First-principles data

[ωB97M-V//ωB97X-D3(BJ)] gas-phase ligand-exchange reaction HfF₄ + In(CH₃)₃ → Hf(CH₃)F₃ + In(CH₃)₂F (remark: not checked against measurements): enthalpy change from reactants to products at 298 K = 93.1 kJ/mol, Gibbs free energy change for the reaction at 100 °C and 1 bar = 89.4 kJ/mol, Gibbs free energy change for the reaction at 200 °C and 1 bar = 88.2 kJ/mol, Gibbs free energy change for the reaction at 300 °C and 1 bar = 86.9 kJ/mol, Gibbs free energy change for the reaction at 400 °C and 1 bar = 85.6 kJ/mol
[CCSD(T)//ωB97X-D3(BJ)] the gas-phase ligand exchange BBr2CH3 + Al(CH3)3 → BBr(CH3)2 + Al(CH3)2Br (remark: not checked against measurements): enthalpy change from reactants to products at 298 K = -106.8 kJ/mol